PBEsol gives Mg6CdO7 in Immm an aggregate shear-wave velocity VS of 4.863 km s⁻¹ and a Debye temperature from elastic constants of 745.3 K. MACE-MPA-0 (machine-learned potential) gives trigonal CdO₂Sr in #152 (remark: without LO-TO splitting) an ω_max(Γ) of 484 cm⁻¹.